Within RPBE//r2SCAN+rVV10, the etch step (*N)2(*NH)SiH + H2O(g) → (*N)(*NH)SiH(OH) + *NH (H2O breaking the Si-N back bond (to *N)) on β-Si3N4(0001) with 6.0 Si-H and 6.0 NH per nm² (1.50 nm² cell) (remark: not checked against measurements) is found to have an adsorption energy before reaction (negative if bound) of 0.04 eV, a reaction energy (from the separated reactants to the product) of 1.27 eV and a reaction energy (from the separated reactants to the product, at the best site found) of 0.27 eV.